First-principles data

formula  symmetry  system  functional  remark  result  lab value
BiRuFe2O6  R3  -  DFT (r2SCAN)  -  near-Fermi-level density of states (DOS, window half-width ≈ 0.2 eV) 0.469 states/eV per atom; spin polarization near EF -98.95 %; maximum spin magnetic moment on a single atom 3.892 μ_B  -
chromium nickel selenide (CrNiSe2)  P-3m1, trigonal  +0.8% strain applied along the [1-100] axis  DFT-PBEsol  -  near-Fermi-level density of states (DOS, window half-width ≈ 0.2 eV) 0.639 states/eV per atom; spin polarization near EF 53.23 %; maximum spin magnetic moment on a single atom 2.595 μ_B; E_strain 0.337 meV per atom; uniaxial stress (+ tensile, − compressive) 0.763 GPa  -
Mg2ScSbO2  I4/mmm, tetragonal  at 4 GPa  DFT (r2SCAN)  -  near-Fermi-level density of states (DOS, window half-width ≈ 0.2 eV) 0.019 states/eV per atom  -
L12 ZrRh3  Pm-3m, cubic  -  DFT (LDA)  -  near-Fermi-level density of states (DOS, window half-width ≈ 0.2 eV) 0.870 states/eV per atom; average vF 4.447 10⁵ m/s  -
L12 LuPd3  -  -  revPBE  doubtful  near-Fermi-level density of states (DOS, window half-width ≈ 0.2 eV) 0.556 states/eV per atom  -
terbium bismuth oxide (Tb2BiO2)  I4/mmm, tetragonal  (100)-plane biaxial strain: +1.5%  WC  -  near-Fermi-level density of states (DOS, window half-width ≈ 0.2 eV) 2.341 states/eV per atom; spin polarization near EF -94.54 %; maximum spin magnetic moment on a single atom 5.837 μ_B  -
hafnium zirconium nitride (Hf4ZrN5)  I4/m, tetragonal  (001)-plane biaxial strain: -0.8%  DFT-PBEsol  -  near-Fermi-level density of states (DOS, window half-width ≈ 0.2 eV) 0.296 states/eV per atom; E_strain 3.395 meV per atom; half-trace of the in-plane stress tensor (compression negative) -5.985 GPa  -
cadmium lead selenide (CdPbSe2)  P3m1, trigonal  constrained to the CdHgSe2 lattice  optB88-vdW  -  near-Fermi-level density of states (DOS, window half-width ≈ 0.2 eV) 0.025 states/eV per atom  -
NiAs2  Fm-3m  +1.5% uniaxial strain along [110]  DFT-PBEsol  -  near-Fermi-level density of states (DOS, window half-width ≈ 0.2 eV) 0.300 states/eV per atom; average vF 5.496 10⁵ m/s; E_strain 0.940 meV per atom; uniaxial stress (+ tensile, − compressive) 1.224 GPa  -
Pt2NiCu  P-6m2  -  DFT (LDA)  -  near-Fermi-level density of states (DOS, window half-width ≈ 0.2 eV) 1.390 states/eV per atom; average vF 2.666 10⁵ m/s; spin polarization near EF -66.02 %; maximum spin magnetic moment on a single atom 0.824 μ_B  -
half-Heusler YbNiSb  -  (001)-plane biaxial strain: +1.2%  DFT-PBEsol  -  near-Fermi-level density of states (DOS, window half-width ≈ 0.2 eV) 1.005 states/eV per atom; average vF 3.096 10⁵ m/s; E_strain 3.376 meV per atom; half-trace of the in-plane stress tensor (compression negative) 2.183 GPa  -
PbO-type iron telluride  -  -  r²SCAN+rVV10  -  near-Fermi-level density of states (DOS, window half-width ≈ 0.2 eV) 0.578 states/eV per atom; average vF 3.655 10⁵ m/s; spin polarization near EF 18.15 %; maximum spin magnetic moment on a single atom 2.697 μ_B  ordered moment = 2 μB (for Fe)
tantalum niobium nitride (TaNbN2)  Imm2, orthorhombic  -  DFT-PBEsol  -  near-Fermi-level density of states (DOS, window half-width ≈ 0.2 eV) 0.066 states/eV per atom  -
bismuth tantalum selenide (BiTaSe4)  -  freestanding sheet, uniaxially strained in-plane by +1%, normal to a shortest lattice vector  DFT-PBE  -  near-Fermi-level density of states (DOS, window half-width ≈ 0.2 eV) 0.286 states/eV per atom; E_strain 0.622 meV per atom; uniaxial membrane stress (negative in compression) 0.550 N/m  -
Zr-Ag compound ZrAg  P4/mmm, tetragonal  -  optB88-vdW  -  near-Fermi-level density of states (DOS, window half-width ≈ 0.2 eV) 0.940 states/eV per atom; average vF 5.332 10⁵ m/s  -
TiReS2Se2  P-6m2, hexagonal  -  DFT (r2SCAN)  -  near-Fermi-level density of states (DOS, window half-width ≈ 0.2 eV) 0.545 states/eV per atom  -
Zr-V compound Zr2V  P-6m2, hexagonal  -  DFT-PBEsol  -  near-Fermi-level density of states (DOS, window half-width ≈ 0.2 eV) 1.316 states/eV per atom  -
YHf2Ta  Pmm2  -2.4% biaxial strain in the (001) plane, other dimensions held  DFT-PBE  -  near-Fermi-level density of states (DOS, window half-width ≈ 0.2 eV) 0.992 states/eV per atom; half-trace of the in-plane stress tensor (compression negative) -6.229 GPa  -
InAlPSb  Pmm2, orthorhombic  at 2 GPa  DFT-PBE  -  near-Fermi-level density of states (DOS, window half-width ≈ 0.2 eV) 0.357 states/eV per atom  -
tungsten molybdenum oxide (WMoO5)  Amm2, orthorhombic  (001)-plane biaxial strain: +2.4%  DFT-PBEsol  -  near-Fermi-level density of states (DOS, window half-width ≈ 0.2 eV) 0.408 states/eV per atom; E_strain 23.05 meV per atom; half-trace of the in-plane stress tensor (compression negative) 11.40 GPa  -
Ni2GeSi  Pmm2, orthorhombic  (001)-plane biaxial strain: +2%  WC  -  near-Fermi-level density of states (DOS, window half-width ≈ 0.2 eV) 0.312 states/eV per atom; average vF 5.714 10⁵ m/s  -
barium rhodium silver arsenide (BaRhAgAs2)  I-4m2, tetragonal  (001)-plane biaxial strain: +1.5%  DFT-PBE  -  near-Fermi-level density of states (DOS, window half-width ≈ 0.2 eV) 0.661 states/eV per atom; E_strain 0.682 meV per atom; half-trace of the in-plane stress tensor (compression negative) 0.732 GPa  -
HfReS2Se2  P-6m2  -1.2% biaxial strain in the (0001) plane  DFT-PBE  -  near-Fermi-level density of states (DOS, window half-width ≈ 0.2 eV) 0.463 states/eV per atom  -
hafnium titanium silicide (HfTiSi2)  Pmc2_1, orthorhombic  -2.4% strain applied along the [100] axis  DFT-PBEsol  -  near-Fermi-level density of states (DOS, window half-width ≈ 0.2 eV) 0.303 states/eV per atom; E_strain 6.114 meV per atom; uniaxial stress (+ tensile, − compressive) -4.863 GPa  -
calcium copper tin oxide (CaCuSnO4)  I4mm, tetragonal  at 3 GPa  DFT-PBEsol  -  near-Fermi-level density of states (DOS, window half-width ≈ 0.2 eV) 0.103 states/eV per atom  -
WZrS2Te2  P-6m2, hexagonal  constrained to the WMoS2Te2 lattice  PBE+D3(BJ)  -  near-Fermi-level density of states (DOS, window half-width ≈ 0.2 eV) 0.582 states/eV per atom  -
Ge3C  C2/m, monoclinic  (010)-plane biaxial strain: +2%  DFT (r2SCAN)  -  near-Fermi-level density of states (DOS, window half-width ≈ 0.2 eV) 0.054 states/eV per atom; E_strain 10.00 meV per atom; half-trace of the in-plane stress tensor (compression negative) 4.595 GPa  -
CsCl-type LaHg  -  -  RPBE  -  near-Fermi-level density of states (DOS, window half-width ≈ 0.2 eV) 1.405 states/eV per atom; average vF 3.277 10⁵ m/s  -
Nb-Ru-Co-Cu compound NbRuCo3Cu3  P-4m2, tetragonal  -  BLYP  -  near-Fermi-level density of states (DOS, window half-width ≈ 0.2 eV) 0.954 states/eV per atom; spin polarization near EF -42.29 %; maximum spin magnetic moment on a single atom 1.264 μ_B  -
PdS2 (palladium disulfide)  P6_3/mmc, hexagonal  -  r²SCAN+rVV10  doubtful  near-Fermi-level density of states (DOS, window half-width ≈ 0.2 eV) 0.282 states/eV per atom  -
In4NAs3  Amm2  -  DFT (LDA)  -  near-Fermi-level density of states (DOS, window half-width ≈ 0.2 eV) 0.165 states/eV per atom  -
cobalt nickel oxide (CoNi3O4)  Cmmm, orthorhombic  -  r²SCAN+rVV10  doubtful: the run may have ended in a false, metastable or unconverged electronic or spin state  near-Fermi-level density of states (DOS, window half-width ≈ 0.2 eV) 0.384 states/eV per atom; spin polarization near EF -99.76 %  -